Simulation summary

1. tetragonal aluminum tantalate (I4_1md): MACE-MPA-0+D3(BJ) (machine-learned potential) ΔEf -3.1 eV atom⁻¹
2. orthorhombic Mg14SiPb (Amm2): SevenNet-l3i5 (machine-learned potential) ΔEf 0.0 eV atom⁻¹
3. hexagonal chromium nitride (P6_3/mmc): DFT (LDA) ΔEf -0.9 eV atom⁻¹; vs expt.: CrN (rock salt (B1), Fm-3m): formation enthalpy = -28.2 kcal/mol (298 K)
4. trigonal ordered W0.5Mo0.5S1.5Se0.5 (P3m1): PBE+D3(BJ) ΔEf -0.9 eV atom⁻¹